Simulation summary

When potassium tetrafluoroscandate (C2/m) is calculated with r²SCAN, the effective mass of electrons is 4.20 m₀.
We ran r²SCAN+rVV10 on UNa2GeTe4 (P2/m) and found that its effective mass of electrons is 4.80 m₀.
When silver antimonate (C2/m) is calculated with r²SCAN, the effective mass of electrons is 0.29 m₀.
We ran r²SCAN+rVV10 on C8H8AgN3O3 (P-1) and found that its effective mass of electrons is 5.00 m₀.
We ran r²SCAN+U on MoCaSiO5 (C2/c) and found that its effective mass of electrons is 2.00 m₀.
We ran r²SCAN+rVV10 on NaTlNpBr6 (P-31c) and found that its effective mass of electrons is 17.00 m₀.
We ran r²SCAN on aluminum phosphate (P-1) and found that its effective mass of electrons is 0.67 m₀.
We ran r²SCAN+rVV10 on RbAg2SbS4 (P3221) and found that its effective mass of electrons is 0.24 m₀.
When C8H20N6NiS2 (P-1) is calculated with r²SCAN+rVV10, the effective mass of electrons is 4.40 m₀.
We ran r²SCAN on Ag3SrF6 (Cmmm) and found that its effective mass of electrons is 20.00 m₀.
We ran r²SCAN+rVV10 on C2H8B2F6LiNO (Cmcm) and found that its effective mass of electrons is 1.10 m₀.
We ran r²SCAN on AuCa2P (P21/m) and found that its effective mass of electrons is 0.32 m₀.
We ran r²SCAN+rVV10 on PdCdCl4 (P21/c) and found that its effective mass of electrons is 1.70 m₀.
When BaZnS2O8 (P-3) is calculated with r²SCAN, the effective mass of electrons is 0.54 m₀.
When Sb2Se2S (R-3m) is calculated with r²SCAN+rVV10, the effective mass of electrons is 0.15 m₀.
When ScNiZnO4 (C2/c) is calculated with r²SCAN+U, the effective mass of electrons is 1.60 m₀.
We ran r²SCAN+rVV10 on Sn3SrI8 (R-3m) and found that its effective mass of electrons is 0.44 m₀.
When PdAgO2 (P2/m) is calculated with r²SCAN, the effective mass of electrons is 0.68 m₀.
When NaLiPuBr6 (P-31c) is calculated with r²SCAN+rVV10, the effective mass of electrons is 14.00 m₀.
When Pd2ZnNa2O6 (C2/m) is calculated with r²SCAN, the effective mass of electrons is 2.00 m₀.
When C2H7AsO2 (C2/c) is calculated with r²SCAN+rVV10, the effective mass of electrons is 0.51 m₀.
We ran r²SCAN on DyKRb2F6 (P21/c) and found that its effective mass of electrons is 0.54 m₀.
We ran r²SCAN+rVV10 on C2H6N3O4PS (Cc) and found that its effective mass of electrons is 4.60 m₀.
We ran r²SCAN+rVV10 on AgYSrCl6 (P-31c) and found that its effective mass of electrons is 3.10 m₀.
When Ca2SO6H2 (C2/c) is calculated with r²SCAN, the effective mass of electrons is 0.54 m₀.
When C12H18N4NiO3 (P-1) is calculated with r²SCAN+rVV10, the effective mass of electrons is 4.10 m₀.
When C10H40Mn2N10S6Sn2 (P-1) is calculated with r²SCAN+rVV10, the effective mass of electrons is 7.10 m₀.
We ran r²SCAN+rVV10 on C3H2N2O3 (P21/c) and found that its effective mass of electrons is 3.10 m₀.
We ran r²SCAN on RePbO4I (Pmn21) and found that its effective mass of electrons is 2.90 m₀.
When Ho(CO3)(OH) (P212121) is calculated with r²SCAN, the effective mass of electrons is 6.10 m₀.
When NaCl3 (Pnma) is calculated with r²SCAN, the effective mass of electrons is 3.80 m₀.
We ran r²SCAN+rVV10 on ZnCl6 (P-1) and found that its effective mass of electrons is 0.85 m₀.